Calculated properties

1. InGaSe2 (R3m), sheet, 2 layers: GGA-PBE (remark: doubtful) VBM depth below vacuum 5.75 eV
2. hexagonal cadmium selenide, (10-10) surface, t<sub>film</sub> = 15.2 Å: WC VBM depth below vacuum 5.69 eV; vs measured: CdSe (P63mc): ionisation energy = 6.65 eV
3. Ga6SeS5, sheet: HSE06@PBE (remark: doubtful) VBM depth below vacuum 6.39 eV
4. CdZnS<sub>2</sub> (P3m1), (11-20) surface, t<sub>film</sub> = 4.0 Å: LDA VBM depth below vacuum 6.51 eV